{"formula": "zincite (zinc(II) oxide)", "case": "In diffusing interstitially, path: the lowest for long-range travel within one plane, charge +3", "xc": "r²SCAN", "remark": "depends on the cell's size; not checked against measurements", "lowest principal value of the saddle's elastic dipole less the ground state's orientation average (positive if it expands the crystal) [eV]": -2.8, "middle principal value of the saddle's elastic dipole less the ground state's orientation average (positive if it expands the crystal) [eV]": -0.7, "highest principal value of the saddle's elastic dipole less the ground state's orientation average (positive if it expands the crystal) [eV]": 3.0}
{"formula": "bare Cu(111)", "case": "reaction Ru(EtCp)2 → C14H17Ru* + H* (by C-H scission; Ru(EtCp)2 = bis(ethylcyclopentadienyl)ruthenium) at a full inhibitor layer of acetylacetone (enol) (bound by Hacac → C5H7O2* + ½ H2; 2.7 per nm²), less one molecule per cell,, 1.48 nm² cell", "xc": "rev-vdW-DF2//r²SCAN+rVV10", "remark": "not checked against measurements; the inhibitors move aside, over an unknown barrier", "transition-state energy (relative to the separated reactants) [eV]": 1.25, "activation barrier (from the adsorbed state) [eV]": 2.03, "shift of the transition-state energy by the inhibitor (inhibited less uninhibited surface, each at its best site) [eV]": 0.91, "reaction energy (from the separated reactants to the adsorbed products) [eV]": 0.75}
{"formula": "underdense amorphous InGaZnO4 of density 4.75 g/cm³", "case": "O atom (bonded to 1 In and 2 Ga; to 1 In, 2 Ga and 1 Zn without the defect; 2.89 Å from the defect) at an O vacancy (charge +2; the missing O was bonded to 2 Ga and 1 Zn; nearest metals Ga at 2.5 Å, Ga at 2.9 Å, Zn at 3.0 Å, Ga at 3.6 Å and In at 3.8 Å)", "xc": "r²SCAN", "remark": "not checked against measurements; a learned potential made the glass; without the cell's charged background, about 0.2 eV higher per unit of positive charge; with the core hole its sign may differ", "initial-state O 1s binding-energy shift (relative to its element's mean in the defect-free film) [eV]": 0.52, "initial-state O 1s binding-energy shift (relative to the same atom without the defect) [eV]": 0.58}
{"formula": "Pca2₁ HfO2 with 6.25% Si on the cation sites", "case": "fully relaxed at zero stress, one Hf30Si2O64 special quasirandom structure, uniform switching path that exchanges the polar and spacer layers", "xc": "LDA", "remark": "not checked against measurements", "switching barrier [meV per formula unit]": 69.3, "energy of the reversed state relative to the start, with the dopants left in place [meV per formula unit]": 0.0, "spontaneous polarization (half the charge switched along c) [μC/cm²]": 45.4}
{"formula": "the reaction Rh(CH2CHCH2)2* + H* → Rh(CH2CHCH2)* + CH3CHCH2* on Si-terminated MnP-type RhSi(011) (axes b < a < c)", "xc": "harmonic transition-state theory on rev-vdW-DF2", "remark": "this method missed its lab check on barriers; the saddle is only one stage's, and another may be higher; DFT didn't follow the whole path", "log10 of the forward rate constant in s⁻¹ (200 °C, per site at unit coverages)": 4.6, "log10 of the forward rate constant in s⁻¹ (300 °C, per site at unit coverages)": 6.3, "log10 of the forward rate constant in s⁻¹ (400 °C, per site at unit coverages)": 7.5, "log10 of the backward rate constant in s⁻¹ (300 °C, per site at unit coverages)": 1.9}
{"formula": "an adatom of S on free-standing monolayer 1T-HfS2", "xc": "HSE", "remark": "one charge is never the lowest in HSE06 (negative U); such values missed their lab check", "transition level above valence band (0/-1) [eV]": 2.69, "transition level below conduction band (0/-1) [eV]": -0.51, "transition level relative to the vacuum level (0/-1) [eV]": -4.37}
{"formula": "HfZrO4 (hafnium zirconate)", "sg": "P-1, triclinic", "case": "W substitutional on Zr, ordered alloy", "xc": "G0W0 from r²SCAN + r²SCAN relaxation energies", "remark": "spin-orbit coupling matters here, and is left out; less sure for a partly filled d or f shell; the host's gap may be too narrow; not converged with the cell's size; not checked against measurements", "transition level above valence band (+2/+1) [eV]": 2.87}
{"formula": "gaseous Sn(allyl)⁺", "case": "singlet, cation of: (allyl)tin", "xc": "ωB97X-D3(BJ)", "shortest Sn-C distance (center to ligand) [Å]": 2.332, "longest Sn-C distance (center to ligand) [Å]": 2.399}
{"formula": "non-crystalline SiO2 with 4.1 surface OH groups per square nanometer", "case": "reaction [C4H10O2Si]H* + Hf(NMe2)4 → [C4H10O2Si]Hf(NMe2)3* + HNMe2 (Hf(NMe2)4 = tetrakis(dimethylamido)hafnium) at a full inhibitor layer of butyltrihydroxysilane (bound by Si(nBu)(OH)3 + H* → SiC4H11O2* + H2O; 2.8 per nm²), less one molecule per cell,, slab cell with a surface area of 1.45 nm²", "xc": "optB88-vdW//r²SCAN+rVV10", "remark": "not checked against measurements; from a constrained structure, not a true saddle; one patch of a glass that a learned potential made; the slab has a lower form", "transition-state energy (relative to the separated reactants) [eV]": -1.40, "activation barrier (from the adsorbed state) [eV]": -0.14}
{"formula": "monoclinic ZrO2", "sg": "P21/c", "case": "vacancy of O, charge 0, on the O site with 4 Zr at 2.15 to 2.27 Å", "xc": "r²SCAN", "remark": "such values missed their lab check", "initial-state O 1s binding-energy shift from the perfect crystal (one atom 2.5 Å from the defect's centre, the lower in value of 2 sorts there) [eV]": 0.08, "initial-state O 1s binding-energy shift from the perfect crystal (one atom 2.5 Å from the defect's centre, the higher in value of 2 sorts there) [eV]": 0.18, "initial-state O 1s binding-energy shift from the perfect crystal (mean over 2 atoms 2.6 Å from the defect's centre) [eV]": 0.10, "initial-state O 1s binding-energy shift from the perfect crystal (one atom 2.7 Å from the defect's centre) [eV]": 0.05, "initial-state O 1s binding-energy shift from the perfect crystal (one atom 2.9 Å from the defect's centre) [eV]": -0.01, "initial-state O 1s binding-energy shift from the perfect crystal (mean over 2 atoms 3.0 Å from the defect's centre) [eV]": 0.03}
{"formula": "graphite(0001) surface", "case": "one impact of a neutral 5 eV Ar atom, incident angle 45° (0° = normal), undeflected path 1.47 Å from one C and 0.92 Å from a second, both in the topmost layer, sample at 0 K, frame with the highest force on the projectile", "xc": "r²SCAN+rVV10 on r²SCAN geometries", "remark": "not checked against measurements; one trajectory, not a mean", "potential energy (relative to the slab at rest and the projectile far away) [eV]": 1.74}
{"formula": "a-In–Ga–Zn–O with cation ratio In:Ga:Zn = 2:3:1", "case": "O atom (neighbours Ga at 1.90 Å (which has 4 O), Ga at 1.93 Å (5 O), Ga at 1.94 Å (5 O), Ga at 2.31 Å (4 O); 2.61 Å from the defect) at interstitial H (charge -1; as H on metal; nearest metals Ga at 1.6 Å, Zn at 1.7 Å, Ga at 2.5 Å, Ga at 3.0 Å and In at 3.0 Å)", "xc": "r²SCAN ΔSCF", "remark": "not checked against measurements; a learned potential made the glass; usually not the lowest form at this charge; includes a lasting rearrangement of the glass; without the cell's charged background, about 0.2 eV higher per unit of positive charge", "core-level O 1s binding-energy shift (relative to its element's mean in the defect-free film) [eV]": 0.20}
{"formula": "hydroxyl-terminated anatase TiO2(001) (4.7 μ1-OH nm⁻²) after HCl adsorption at 4.7 nm⁻²", "case": "A = 1.28 nm² per surface cell", "xc": "r²SCAN+rVV10", "remark": "from a provisional projection", "mean Cl-Ti ICOHP (added Cl bonded to 1 Ti) [eV]": -3.02, "mean Cl-Ti bond order ICOBI (added Cl bonded to 1 Ti)": 0.58}
{"formula": "gas-phase reaction RuO3 → RuO + O2", "xc": "optB88-vdW//PBE0-D3(BJ)", "remark": "the same calculation in ωB97M-V missed its lab check on main-group barriers; the saddle lies below the separated products; the products need a change of spin", "activation enthalpy at 298 K (one step) [kJ/mol]": 314.4}
{"formula": "monoclinic hafnium dioxide", "sg": "P21/c, monoclinic", "case": "In substitutional on Hf, total magnetic moment 1 μB for q = 0 and 0 μB for q = -1", "xc": "HISS", "remark": "the same atoms are lower as another defect; the host also self-traps holes; from an extrapolated curve; such barriers missed their lab check, and real ones can be far lower", "classical capture barrier from the configuration-coordinate curves (hole capture at charge -1) [eV]": 0.01, "Marcus capture barrier (hole capture at charge -1) [eV]": 0.03}
{"formula": "clean molybdenum (110) surface", "case": "ordered monolayer of the carboxylic acid C12H24O2 (R-COOH → RCOO* + ½ H2, R = undecyl)", "xc": "r²SCAN+rVV10 on rev-vdW-DF2 geometries", "remark": "this kind of calculation missed its lab check; at one density or more, a carboxylate has bent over, and binds through its carbon too", "packing density with the lowest energy per molecule (out of 3.58, 4.09 and 4.77) [molecules/nm²]": 3.58}
{"formula": "SiH2I2(ads) → SiH2I(ads) + I(ads) on Si-terminated C54-phase TiSi2(111)", "xc": "rev-vdW-DF2", "remark": "not checked against measurements; a pose with a barely broken bond is lower", "reaction energy (each species adsorbed separately) [eV]": -0.97}
{"formula": "the gas-phase ion-pair formation e⁻ + Te(SiMe3)Cl → Te(SiMe3)⁺ + Cl⁻ + e⁻", "xc": "r²SCAN-D4//ωB97X-D3(BJ)", "remark": "not checked against measurements", "thermochemical threshold energy at 0 K [eV]": 6.91}
{"formula": "the gas-phase dissociative ionization e⁻ + Al(vinyl)Cl2 → Al(vinyl)Cl + Cl⁺ + 2 e⁻", "xc": "ωB97M-V//ωB97X-D3(BJ)", "remark": "not checked against measurements", "thermochemical threshold energy at 0 K [eV]": 18.19}
{"formula": "gaseous Fe(OAc)2", "xc": "PBE0-D3(BJ)", "dipole moment [D]": 0.10, "HOMO energy [eV]": -6.53, "calculated HOMO-LUMO gap [eV]": 4.71, "zero-point energy [kJ/mol]": 268.5, "standard entropy at 298 K [J/(mol K)]": 456, "harmonic wavenumber of the strongest infrared band [cm-1]": 1526}
{"formula": "F-doped stepped Ru(10-15) (one dopant atom on the Ru site 3.9 Å below the surface)", "xc": "rev-vdW-DF2", "height of F above the clean surface's top atoms [Å]": -4.06, "displacement of F from the lattice site [Å]": 0.64, "distance from F to the nearest Ru [Å]": 2.24, "Bader charge of F [e]": -0.69, "largest displacement of a host atom [Å]": 0.14}
{"formula": "Al(CH3)/γ-TiAl(110) (Al-terminated)", "case": "lateral cell area: 1.37 nm²", "xc": "optB88-vdW//rev-vdW-DF2", "remark": "not checked against measurements; at best metastable in rev-vdW-DF2", "mean formation energy per adsorbate (10.2 per nm², against Al(s), CH4(g) and H2(g)) [eV]": 0.23, "mean formation energy per adsorbate (11.0 per nm², against Al(s), CH4(g) and H2(g)) [eV]": 0.39}
{"formula": "a-In–Ga–Zn–O with cation ratio In:Ga:Zn = 1:1:2", "case": "O atom (of a hydroxyl; neighbours Zn at 2.10 Å (which has 4 O), In at 2.18 Å (6 O), In at 2.35 Å (5 O); H at 0.996 Å; 1.0 Å from the defect) at interstitial H (charge +1; as a hydroxyl; nearest metals Zn at 2.2 Å, Zn at 2.5 Å, In at 2.6 Å, In at 2.8 Å and In at 2.8 Å)", "xc": "LAK ΔSCF on r²SCAN geometries", "remark": "a learned potential made the glass; without the cell's charged background, about 0.2 eV higher per unit of positive charge", "core-level O 1s binding-energy shift (relative to its element's mean in the defect-free film) [eV]": 1.39}
{"formula": "amorphous In-Ga-Zn oxide (In:Ga:Zn = 1:3:2)", "case": "O atom (neighbours Ga at 1.87 Å (which has 4 O), Zn at 1.99 Å (5 O), In at 2.13 Å (4 O); 5.29 Å from the defect) at an O vacancy (charge +1; the missing O was bonded to 2 Ga and 1 Zn; nearest metals Zn at 2.0 Å, Ga at 2.3 Å, Ga at 2.4 Å, Ga at 3.0 Å and In at 3.4 Å)", "xc": "HSE06 on r²SCAN geometries", "remark": "a learned potential made the glass; this form is never the stable one in HSE06", "net s spin on the atom (in its PAW sphere) [electrons]": 0.012, "net p spin on the atom (in its PAW sphere) [electrons]": 0.095}
{"formula": "the gas-phase protolysis Zn(CH3)2 + HCl → Zn(CH3)Cl + CH4", "xc": "transition-state theory with Eckart tunneling on PBE0-D3(BJ)//ωB97X-D3(BJ)", "remark": "the same calculation in ωB97M-V missed its lab check on rates", "log10 of the rate constant in cm³ molecule⁻¹ s⁻¹ (100 °C, high-pressure limit)": -15.1, "log10 of the rate constant in cm³ molecule⁻¹ s⁻¹ (200 °C, high-pressure limit)": -14.5, "log10 of the rate constant in cm³ molecule⁻¹ s⁻¹ (300 °C, high-pressure limit)": -14.1, "log10 of the rate constant in cm³ molecule⁻¹ s⁻¹ (400 °C, high-pressure limit)": -13.8}
{"formula": "Gd-doped wurtzite GaN with Gd on 33.3% of cation sites", "case": "(0001) film, biaxial strain ε = +1%, one quasi-random cation arrangement in a Ga32Gd16N48 cell", "xc": "r²SCAN+rVV10", "remark": "not checked against measurements", "static permittivity perpendicular to c (at fixed strain)": 12.20, "static permittivity along c (at fixed strain)": 15.76}
{"formula": "non-crystalline Al2O3 carrying 7.2 OH per nm² of surface", "case": "surface Al atom (bonded to 5 O, and to O of the adsorbate; 1.9 Å below the adsorbate-free surface's top heavy atom) beside intact adsorbed tBuOH, coverage 0.90 × 10¹⁴ cm⁻²", "xc": "r²SCAN ΔSCF on r²SCAN+rVV10 geometries", "remark": "one small patch, and a learned potential made the glass; the surface is metastable, as it has a lower form; its calibration, in a metal, may not carry over", "core-level Al 2p3/2 binding energy (from the vacuum level of the adsorbate-free surface, calibrated to one measured line) [eV]": 79.98}
{"formula": "H-segregated Rh(111)/TiN(001) coincidence interface", "case": "1.00 nm² of interface per solute atom, surface cell ratio 16:11, relative rotation 4.3°, residual TiN strain 2.4% / -0.8%", "xc": "RPBE", "remark": "the same calculation in r2SCAN missed its lab check; an idealized interface, with no sites tried inside the TiN", "Rice-Wang change in the work of separation per solute atom (negative if embrittling) (solute on the TiN fracture surface) [eV]": 0.30}
{"formula": "pseudomorphic Ti overlayer on Pd(110)", "xc": "GGA-PBEsol", "remark": "the same calculation in r2SCAN+rVV10 missed its lab check on wetting; a stack has a lower form in a 2×2 cell", "energy per atom to add monolayer 2 from the unstrained bulk metal [eV]": 0.33, "energy per atom to add monolayer 3 from the unstrained bulk metal [eV]": -0.20}
{"formula": "1L-GeS in the SnS-type phase", "case": "under -2% uniaxial strain along the armchair direction, zigzag lattice constant fixed, relaxed from a polar initial structure", "xc": "GGA-PBEsol", "remark": "not checked against measurements", "lattice constant along the armchair axis [Å]": 3.951, "lattice constant along the zigzag axis [Å]": 3.736, "thickness between its outer atomic planes [Å]": 2.41, "polar displacement of the metals along the armchair axis [Å]": 0.296, "in-plane 2D polarization [pC/m]": 333, "effective charge of a metal atom over its polar displacement [e]": 5.2}
{"formula": "electron-impact ion-pair formation from gas-phase WI6 giving WI5⁺ and I⁻", "xc": "B2GP-PLYP-D3(BJ)//ωB97X-D3(BJ)", "remark": "not checked against measurements; a ground state's spin is unsure; the neutral has a lower form", "thermochemical threshold energy at 0 K [eV]": 5.68}
{"formula": "OH/H-terminated Ge(100)-(2×1) (one of each per dimer, all OH on the same side of the dimer row)", "case": "band of the C-H stretch of CH2 bonded to C and N (the higher in wavenumber of 2 such; one mode per cell) at the reacting site after the step O-H* + Hf(NEtMe)4 → O-Hf(NEtMe)3* + HNEtMe, A_cell = 1.3 nm²", "xc": "GGA-PBEsol", "remark": "not checked against measurements; the product may have lower forms; rough, from few k-points", "infrared intensity (per cell, summed over both in-plane directions) [km/mol]": 8.4}